| formula | symmetry | case | functional | remark | (+1/0) transition level above the bulk valence band maximum for the defect at the dislocation core [eV] | (0/-1) transition level above the bulk valence band maximum for the defect at the dislocation core [eV] | (+1/0) transition level above the bulk valence band maximum for the defect in bulk material [eV] | (0/-1) transition level above the bulk valence band maximum for the defect in bulk material [eV] | (-1/-2) transition level above the bulk valence band maximum for the defect in bulk material [eV] |
|---|---|---|---|---|---|---|---|---|---|
| CSi | P6_3mc, #186 | Ni on the Si sublattice at the C-terminated core of the Frank partial dislocation of vacancy character, 4H polytype, b = 1/4[0001], u = ⟨11-20⟩, stacking-fault plane (0001), lowest-energy core model found, linear defect density 1 per 12.3 Å | r2SCAN meta-GGA | not checked against measurements | 0.64 | 1.61 | 0.33 | 0.76 | 2.13 |